Simulation summary

amorphous HfO2 with 6.7 OH per nm², surface Hf atom (bonded to 6 O, and to N of the adsorbate; 2.9 Å below the adsorbate-free surface's top heavy atom) beside intact adsorbed Mo(NMe2)4, coverage 0.84 per nm² by r²SCAN+rVV10 (remark: one small patch, and a learned potential made the glass; a lower magnetic state wasn't used; at best metastable, as a reacted form is lower) → d_min(Hf–O) 2.06 Å, largest bonded Hf–O distance 2.28 Å, Hf–N(ads) bond length 2.38 Å